Task: estimate the PBE result for wurtzite magnesia in P6_3mc, No. 186 ((0001) biaxial strain, ε = +1.5%).
Answer: perpendicular strain ε⊥ along the (0001) normal -2.559 %

Task: estimate the PBEsol result for ilmenite cadmium metastannate ((0001) biaxial strain, ε = -0.5%).
Answer: perpendicular strain ε⊥ along the (0001) normal 0.556 %

Task: estimate the rev-vdW-DF2 result for 1T-tantalum(IV) selenide in P-3m1, No. 164 ((0001) biaxial strain, ε = +2%).
Answer: perpendicular strain ε⊥ along the (0001) normal -1.180 %

Task: estimate the PBE+D3(BJ) result for S1 Te1 W1 in P-3m1, No. 164 ((0001) biaxial strain, ε = -1.5%).
Answer: perpendicular strain ε⊥ along the (0001) normal 0.574 %